Calculated properties

PET-OMat-S (machine-learned potential) predicts that a nanosheet of ordered PbSnI1.5Br2.5 (remark: doubtful: the cells may differ in a second way, such as a distortion that only some of them made, so their differences needn't come from the stated change) has an enthalpy of mixing from the two-dimensional end members PbSnBr4 and PbSnI4 of the same structure type of 1.709 meV per atom.